DFT results

According to r2SCAN+D3(BJ), MgCaPCl in R-3m, no. 166 has a theoretical band gap of 2.47 eV.
According to PBEsol, Zn2MgPd9 in P-3m1, no. 164 has a bulk modulus of 173 GPa.
According to LDA, MgCdInBi in Pmmm has a volume of 24.1 Å³ per atom.
According to r²SCAN, Al2CaBa2As4 in C2/m, no. 12 has a hole mass (harmonic mean over directions) of 0.704 m_e, a shear modulus (Hill average) of 27.44 GPa, a Young's modulus (Hill average) of 68.49 GPa, a Poisson's ratio (Hill average) of 0.248 and a longitudinal speed of sound in a polycrystal of 4.245 km/s.
According to r²SCAN, Bi2CaSrF10 in C2, no. 5 has a density of 6.268 g/cm³, a mean distance to the nearest neighbour of 2.359 Å, a lattice constant a of 4.312 Å, a lattice constant b of 15.81 Å, a lattice constant c of 5.725 Å and a β of the conventional cell of 92.78 °.
According to PBEsol, KCuO in I4/mmm has a lowest optical phonon at the zone centre (negative if imaginary) of 59.62 cm⁻¹.
At the optPBE-vdW level, Al2MgCa2Se6 in P1, no. 1 shows a theoretical band gap of 1.76 eV.
According to vdW-DF3-opt2, MoNAs in Cmc21, no. 36 (remark: doubtful: it includes the strain energy of another functional's geometry) has a formation energy of -0.17 eV per atom.